Simulation summary

crystal; case; theory; remark; result
uncovered GaSb (110) crystal face; etch step XeF2(g) → 2 F (each on 1 Ga) + Xe (near the surface, with no covalent bond to it) (XeF2 breaking its Xe-F bond), 1.58 nm² surface cell; r2SCAN+rVV10; not checked against measurements; reaction energy ΔEr (product relative to isolated reactants) -5.12 eV
reduced-density amorphous InGaZnO4 (ρ = 5.24 g cm⁻³); "In atom (neighbours O at 2.02, 2.09, 2.12, 2.19 and 2.21 Å; nearest metal In at 3.17 Å; 4.44 Å from the defect) at an O vacancy holding one H (charge 0; as H on metal; the missing O was bonded to 1 In and 2 Zn; nearest metals Zn at 1.6 Å, Zn at 2.0 Å, In at 2.1 Å, Zn at 3.8 Å and In at 4.0 Å)"; HSE06 on r2SCAN geometries; "a learned potential made the glass; it may ionize in a larger cell; this form is never the stable one in HSE06"; "s contribution to the local spin moment in the PAW sphere 0.004 electrons; atomic p spin population (PAW sphere) 0.000 electrons; d spin density integrated over the atom's PAW sphere 0.001 electrons"
the reaction Mo(CH2CHCH2)Cp(CO)2* → Mo(CH2CHCH2)(CO)2* + (Cp)* on Mo(110) precovered with 11.4 O per nm²; 1.75 nm² cell; optB88-vdW//rev-vdW-DF2; "the same calculation in rev-vdW-DF2 missed its lab check on clean surfaces' barriers; the layer has a lower arrangement that the search missed; the layer rearranges into a higher form than its reference, and a lower one may exist; a lower path may have been missed; only an estimate, as no saddle converged; DFT didn't follow the whole path"; transition-state energy referenced to the vapor-phase reactant 1.76 eV
clean (110) surface of InAs; neutral Cd atom on In's site, 1.57 nm² surface cell; HSE06-D3(BJ)//r2SCAN+rVV10; "r2SCAN+rVV10 missed its lab check; its electronic state is in doubt"; "surface segregation energy from the 6th atomic layer, negative if favorable -0.39 eV; total-energy difference E_2nd layer − E_6th layer 0.01 eV; segregation energy, 6th atomic layer → 3rd atomic layer (negative = favourable) -0.02 eV; energy change on moving the atom from the sixth to the fourth layer -0.01 eV"